Simulation summary

Calculations on WTaS3Se (P3m1, trigonal) with rVV10 yield a calculated energy gap of 0.00 eV.
With GGA-PBEsol, we obtain for zinc tin phosphide (P-4m2, tetragonal) (-0.8% biaxial strain in the (001) plane) (remark: without LO-TO splitting) a highest-frequency Γ mode without LO–TO splitting of 334 1/cm.
With r²SCAN+rVV10, we obtain for Sn3CdO4 (Amm2, orthorhombic) (on the lattice of Sn3ZnO4) (remark: without LO-TO splitting) a highest-frequency Γ mode without LO–TO splitting of 541 1/cm.
Calculations on K3HCl2 (P-3m1) (+1.5% uniaxial strain along [11-20]) with HSE yield a calculated direct band gap of 5.266 eV.
With MACE-MPA-0 (machine-learned potential), we obtain for NbVP (P-62m, hexagonal) an atomic volume of 13.8 Å3/atom.
Calculations on CdMg3STe3 (R3m, rhombohedral) with GGA-PBEsol (remark: without LO-TO splitting) yield a highest-frequency Γ mode without LO–TO splitting of 300 1/cm.
Calculations on Ta3Sc2Zn (P4/mmm, tetragonal) with GGA-PBEsol yield an atomic volume of 18.2 Å3/atom.
With GGA-PBEsol, we obtain for gamma′-tetracobalt nitride (-3% biaxial strain in the (111) plane) a minimum optical phonon frequency ω_min at the Γ point (imaginary modes negative) of 83.65 1/cm.